ErGdO₂Se in P3m1
functional: HSE06
remark: 4f levels left out
theoretical smallest valence-to-conduction band separation at the same k-point: 3.29 eV

K₂O₁₁Ta₄ in R3̄c
functional: HSE06
theoretical smallest valence-to-conduction band separation at the same k-point: 5.05 eV
theoretical Eg (with SOC): 4.76 eV
theoretical direct band gap with SOC: 5.00 eV

Na3MnSc2S6 in C2/m
functional: HSE06
theoretical smallest valence-to-conduction band separation at the same k-point: 0.78 eV

Cl₂IPr in P2₁/m
functional: HSE06
remark: 4f levels left out
theoretical smallest valence-to-conduction band separation at the same k-point: 3.94 eV
theoretical Eg (with SOC): 3.71 eV
theoretical direct band gap with SOC: 3.71 eV

S₄Sb₂Sr in P2₁/c
functional: r2SCAN+rVV10
theoretical smallest valence-to-conduction band separation at the same k-point: 1.76 eV
theoretical Eg (with SOC): 1.63 eV

C13H11N3O3 in Pc
functional: HSE06
theoretical smallest valence-to-conduction band separation at the same k-point: 2.13 eV
theoretical Eg (with SOC): 2.08 eV

Cl₆Cs₂Mo in Fm3̄m
functional: HSE06
theoretical smallest valence-to-conduction band separation at the same k-point: 1.65 eV

Br₈FPa₂ in Immm
functional: HSE06
theoretical smallest valence-to-conduction band separation at the same k-point: 0.50 eV

Ac3MnGa2O9 in C2/m
functional: HSE06
theoretical smallest valence-to-conduction band separation at the same k-point: 2.60 eV
theoretical Eg (with SOC): 2.11 eV

CuHgO₈Pu₂ in Pm
functional: HSE06
theoretical smallest valence-to-conduction band separation at the same k-point: 2.41 eV

PbSe in Cm
functional: HSE06
theoretical smallest valence-to-conduction band separation at the same k-point: 1.44 eV
theoretical Eg (with SOC): 0.93 eV
theoretical direct band gap with SOC: 0.96 eV
experiment: PbSe (cubic, Fm-3m): band gap 0.28 eV (direct); PbSe (rocksalt, Fm-3m): smallest direct gap 0.29 eV (300 K, direct)

HgC₂NH₂I₂ in P1̄
functional: r2SCAN+rVV10
theoretical smallest valence-to-conduction band separation at the same k-point: 2.68 eV
theoretical Eg (with SOC): 2.40 eV

C₇H₇N₃ in Pca2₁
functional: HSE06
theoretical smallest valence-to-conduction band separation at the same k-point: 3.26 eV
theoretical Eg (with SOC): 3.26 eV

BiFeO₃ in R3̄c
functional: HSE06
theoretical smallest valence-to-conduction band separation at the same k-point: 2.68 eV
theoretical Eg (with SOC): 2.47 eV

AuKSe₃Th in Cmcm
functional: HSE06
theoretical smallest valence-to-conduction band separation at the same k-point: 2.42 eV
theoretical Eg (with SOC): 2.34 eV
theoretical direct band gap with SOC: 2.34 eV

Nd2GeO5 in P21/c
functional: HSE06
remark: 4f levels left out
theoretical smallest valence-to-conduction band separation at the same k-point: 5.69 eV

BaCrO₆SnSr in F4̄3m
functional: HSE06
theoretical smallest valence-to-conduction band separation at the same k-point: 2.29 eV
theoretical Eg (with SOC): 2.17 eV

BrCl₃Pd in P1
functional: HSE06
theoretical smallest valence-to-conduction band separation at the same k-point: 1.55 eV
theoretical Eg (with SOC): 1.48 eV

monoclinic GaSe₂Tl
functional: HSE06
theoretical smallest valence-to-conduction band separation at the same k-point: 1.91 eV
theoretical Eg (with SOC): 1.58 eV
theoretical direct band gap with SOC: 1.67 eV
experiment: band gap 1.95 eV (monoclinic, indirect)

C₈H₁₄K₂O₁₂ in P2₁/c
functional: HSE06
theoretical smallest valence-to-conduction band separation at the same k-point: 6.22 eV
theoretical Eg (with SOC): 6.16 eV

FeHfSbO6 in P42nm
functional: HSE06
theoretical smallest valence-to-conduction band separation at the same k-point: 3.42 eV
theoretical Eg (with SOC): 3.42 eV

CaCl₆Cs₂Ge in Fm3̄m
functional: HSE06
theoretical smallest valence-to-conduction band separation at the same k-point: 4.71 eV
theoretical Eg (with SOC): 4.69 eV

Rb2OsBr5Cl in I4mm
functional: HSE06
theoretical smallest valence-to-conduction band separation at the same k-point: 1.50 eV

LiTl2CuSe4 in I-4
functional: HSE06
theoretical smallest valence-to-conduction band separation at the same k-point: 0.59 eV
theoretical Eg (with SOC): 0.49 eV
theoretical direct band gap with SOC: 0.49 eV